First-principles data

| compound | space group | case | functional | remark | result |
|---|---|---|---|---|---|
| α-germanium selenide | - | Nb$_{\mathrm{Ge}}$, Nb doping level: 25% | DFT-HSE06 | doubtful: a missing or small moment may come from starting with too little spin, or none | theoretical HOMO-LUMO energy gap ΔE$_{HL}$ 0.000 eV |
| Hg$_{3}$SeTe$_{2}$ | Imm2 | - | DFT-HSE06 | - | theoretical HOMO-LUMO energy gap ΔE$_{HL}$ 0.000 eV |
| monocalcium aluminate | P2$_{1}$/m | K$_{\mathrm{Ca}}$, site fraction 1/4 | DFT-HSE06 | - | theoretical HOMO-LUMO energy gap ΔE$_{HL}$ 0.000 eV; total spin magnetic moment of the cell 1 Bohr magnetons; largest on-site spin moment 0.138 Bohr magnetons |
| CsICl$_{6}$ | R$\bar{3}$m | Se$_{\mathrm{Cl}}$, site fraction 1/24 | DD-RSH-CAM | - | theoretical HOMO-LUMO energy gap ΔE$_{HL}$ 2.451 eV; total spin magnetic moment of the cell 1 Bohr magnetons; largest on-site spin moment 0.478 Bohr magnetons |
| In3AlAs2Sb2 | R3m | Mg substituting for In (next to 4 Sb), 16.7% Mg | DFT-HSE06 | - | theoretical HOMO-LUMO energy gap ΔE$_{HL}$ 0.000 eV |
| ordered In$_{0.5}$Ga$_{0.375}$Al$_{0.125}$As | Pm | V$_{\mathrm{In}}^{0}$ (site 3 of 4), 32 atoms per supercell | DFT-HSE06 | doubtful: the moment doesn't fit the electron count, so bands are partly filled on this k-mesh | theoretical HOMO-LUMO energy gap ΔE$_{HL}$ 0.000 eV; total spin magnetic moment of the cell 2 Bohr magnetons; largest on-site spin moment 0.388 Bohr magnetons |
| In$_{5}$AlP$_{4}$Sb$_{2}$ | Pmm2 | P$_{\mathrm{In}}^{0}$ (next to 2 P and 2 Sb), 24 atoms per supercell | DFT (LDA) | - | theoretical HOMO-LUMO energy gap ΔE$_{HL}$ 0.000 eV |
| Li2Cd2PSb | R3m | - | r²SCAN+D4 | - | theoretical HOMO-LUMO energy gap ΔE$_{HL}$ 0.140 eV |
| Ir$_{3}$Si$_{7}$ | Im$\bar{3}$m | V$_{\mathrm{Ir}}^{0}$, 40 atoms per supercell | DFT-PBEsol | - | theoretical HOMO-LUMO energy gap ΔE$_{HL}$ 0.000 eV |
| wurtz-stannite Cu$_{2}$HgSiS$_{4}$ | - | Au$_{\mathrm{Si}}$, site fraction 1/4 | DFT-HSE06 | doubtful: the run may have ended in a false, metastable or unconverged electronic or spin state | theoretical HOMO-LUMO energy gap ΔE$_{HL}$ 0.000 eV |
| ordered PbSe$_{0.5}$Te$_{0.5}$ | C2/m | Al$_{\mathrm{Pb}}$ (site 2 of 2), site fraction 1/18 | DFT-HSE06 | - | theoretical HOMO-LUMO energy gap ΔE$_{HL}$ 0.000 eV |
| ordered W$_{0.5}$Mo$_{0.5}$SSe | Pmm2 | V$_{\mathrm{S}}^{0}$ (next to 1 Mo and 2 W), 24 atoms per supercell | DFT (LDA) | - | theoretical HOMO-LUMO energy gap ΔE$_{HL}$ 0.138 eV |
| CdAl4Sb4S | R3m | Se substituting for Sb (site 3 of 4), 1 in 16 | DFT-HSE06 | - | theoretical HOMO-LUMO energy gap ΔE$_{HL}$ 0.000 eV |
| ordered InP$_{0.25}$As$_{0.5}$Sb$_{0.25}$ | I$\bar{4}$ | As$_{\mathrm{i}}^{0}$, 32 atoms per supercell | DFT-PBEsol | - | theoretical HOMO-LUMO energy gap ΔE$_{HL}$ 0.000 eV |
| Zn$_{3}$S$_{2}$Se | P3m1 | Bi$_{\mathrm{Se}}$, site fraction 1/4 | DFT-PBEsol | doubtful: the moment doesn't fit the electron count, so bands are partly filled on this k-mesh | theoretical HOMO-LUMO energy gap ΔE$_{HL}$ 0.000 eV |
| ordered In$_{0.5}$Ga$_{0.5}$Se | Pmma | Tl$_{\mathrm{In}}$, site fraction 1/8 | rVV10 | - | theoretical HOMO-LUMO energy gap ΔE$_{HL}$ 0.022 eV |
| Ag3VSSe3 | R3m | Cl substituting for S, 1 in 4 | DFT (LDA) | - | theoretical HOMO-LUMO energy gap ΔE$_{HL}$ 0.000 eV |
| HgSnAs$_{2}$ | I$\bar{4}$2d | Sb$_{\mathrm{Sn}}$, site fraction 1/8 | r²SCAN+rVV10 | - | theoretical HOMO-LUMO energy gap ΔE$_{HL}$ 0.000 eV |
| AgIn$_{5}$S$_{4}$Se$_{4}$ | P$\bar{4}$2m | Zr$_{\mathrm{In}}$ (next to 2 S and 2 Se), site fraction 1/10 | DFT-HSE06 | - | theoretical HOMO-LUMO energy gap ΔE$_{HL}$ 0.000 eV |
| stannite Cu$_{2}$HgSnSe$_{4}$ | I$\bar{4}$2m | Pd$_{\mathrm{Cu}}$, site fraction 1/8 | DFT-r2SCAN | - | theoretical HOMO-LUMO energy gap ΔE$_{HL}$ 0.000 eV |
| ordered In$_{0.6}$Al$_{0.4}$P$_{0.2}$Sb$_{0.8}$ | R3m | Sn$_{\mathrm{Sb}}$ (site 2 of 4), site fraction 1/16 | DFT-PBEsol | doubtful: the moment doesn't fit the electron count, so bands are partly filled on this k-mesh | theoretical HOMO-LUMO energy gap ΔE$_{HL}$ 0.000 eV |
| Ba2In2O5 | P4/mmm | Hg substituting for In, 1 in 8 | PBEsol0 | - | theoretical HOMO-LUMO energy gap ΔE$_{HL}$ 0.000 eV |
| 15R-silicon carbide | - | Mo$_{\mathrm{Si}}$ (site 5 of 5), Mo doping level: 20% | DFT-r2SCAN | - | theoretical HOMO-LUMO energy gap ΔE$_{HL}$ 0.000 eV |
| ordered GaP$_{0.4}$As$_{0.2}$Sb$_{0.4}$ | C2 | Ge$_{\mathrm{P}}$ (site 1 of 2), site fraction 1/6 | AM05 | - | theoretical HOMO-LUMO energy gap ΔE$_{HL}$ 0.000 eV |